Calculated properties

A (010) slab of Ag3AuS2 (silver gold sulfide) (space group Ibam) (6.3 Å film) was studied in r2SCAN+D3(BJ)-ATM, where its E_vac − E_VBM equals 5.22 eV.
A neutral vacant Cu site (Va_Cu) in SrCuTiH6 (strontium copper titanium hydride) (space group F-43m) (36-atom cell, from the pure elements) was studied in r2SCAN (remark: doubtful: it includes the strain energy of another functional's geometry), where its E_f equals 0.56 eV.
Within r2SCAN, Hf4NbVGe4 (hafnium niobium vanadium germanide) (space group P4/m) is found to have a D(E) averaged from about 0.4 eV below to about 0.4 eV above E_F of 0.497 states/eV per atom and a mixing energy relative to Hf2NbGe2 and Hf2VGe2 in the P4/mbm structure of 4.379 meV per atom.
Within PBEsol, a (001) slab of Au5Zn2Al2 intermetallic (space group C2/m) (10.4 Å film) (remark: doubtful: the cells may differ in a second way, such as a distortion that only some of them made, so their differences needn't come from the stated change) is found to have a surface energy σ of 0.78 J m⁻².
Ti substituting for Mo (Ti_Mo) (site 1 of 3) in VMo3S3Se5 (space group P3m1) (1 in 9) was studied in r2SCAN, where its D(E) averaged from about 0.4 eV below to about 0.4 eV above E_F equals 0.309 states/eV per atom, its spin polarization P close to the Fermi level equals -5.88 % and its maximum site-projected spin moment equals 1.062 Bohr magnetons.
Sr2Au5Al5 intermetallic (space group Pmmm) was studied in v2-sregTM, where its D(E) averaged from about 0.4 eV below to about 0.4 eV above E_F equals 0.377 states/eV per atom.
Within HISS+SOC, Zn4HgSTe4(11-20) (space group R3m) (4.3 Å film) is found to have a computed E_g (direct) of 3.144 eV.
A (10-10) slab of Ba2SrS3 (barium strontium sulfide) (space group P-3m1) (15.2 Å film) was studied in SCAN, where its computed bandgap energy equals 1.77 eV.
TiMoCo6 intermetallic (space group P4/mmm) was studied in PBEsol, where its D(E) averaged from about 0.4 eV below to about 0.4 eV above E_F equals 1.061 states/eV per atom.
SrGeN2(001) (space group P2_1/c) (5.2 Å film) was studied in r2SCAN, where its surface energy σ equals 1.26 J m⁻².
Within PBEsol, BaN3Cl(010) (space group P2_1/m) (4.4 Å film) is found to have a surface energy σ of 0.27 J m⁻².
Zr6RuTe2 (zirconium ruthenium telluride) (space group P31m) was studied in MS-PBEl, where its D(E) averaged from about 0.4 eV below to about 0.4 eV above E_F equals 0.776 states/eV per atom.
The (100) surface of Cd5Se4Te (space group I-4) (9.7 Å film) was studied in HSE03, where its electron affinity χ equals 4.31 eV.
Within PBEsol, a neutral vacant P site (Va_P) in KInP (potassium indium phosphide) (space group C2/m) (36-atom cell, from the pure elements) (remark: doubtful) is found to have an E_f of 1.76 eV.
CoGeO3 (space group C2/c) was studied in r2SCAN (remark: doubtful: the cell isn't fully relaxed), where its net magnetization equals 0.60 μ_B/atom.
Within PET-OMat-S (machine-learned potential), Co4NiPd3 intermetallic (space group P-6m2) is found to have a shear modulus (VRH average) of 71.17 GPa, a VRH Young's modulus of 187.9 GPa, an elastic stiffness c11 of 274.7 GPa, an elastic stiffness c12 of 128.5 GPa, an elastic stiffness c13 of 117.2 GPa and an elastic stiffness c33 of 292.6 GPa.
Within HSE06, a neutral vacant Mo site (Va_Mo) (site 2 of 2) in Rb2Mo3As3 (rubidium molybdenum arsenide) (space group P-6m2) (32-atom cell) is found to have a D(E) averaged from about 0.4 eV below to about 0.4 eV above E_F of 0.274 states/eV per atom.
A (11-20) slab of Co3Zn intermetallic (space group P-6m2) (7.5 Å film) was studied in HSE06 (remark: doubtful: the cells may be in different spin or electronic states, so their differences needn't come from the stated change), where its work function φ equals 4.30 eV.
Within HISS, Pd5Au4Bi intermetallic (space group P4/mmm) is found to have a computed bandgap energy of 0.00 eV.
The (11-20) surface of Zr4SnC2Sb (space group P-6m2) (5.1 Å film) was studied in PBEsol, where its work function φ equals 3.60 eV.
Within r2SCAN+SOC, Ca substituting for Pt (Ca_Pt) in delafossite CoPtO2 (25% Ca) is found to have a D(E) averaged from about 0.4 eV below to about 0.4 eV above E_F of 0.096 states/eV per atom.
A neutral interstitial H atom (H_i) in MoGaO4 (molybdenum gallium oxide) (space group I4_1md) (36-atom cell) was studied in HSE06 (remark: doubtful), where its computed largest energy gap near the Fermi level equals 0.993 eV.
Within r2SCAN, Sr3AsBi(100) (space group Pmmn) (7.2 Å film) is found to have an E_vac − E_VBM of 3.79 eV.
A (11-20) slab of LaIrAl2 intermetallic (space group R3m) (8.7 Å film) was studied in LDA (remark: doubtful: it includes the strain energy of another functional's geometry), where its surface energy σ equals 1.40 J m⁻².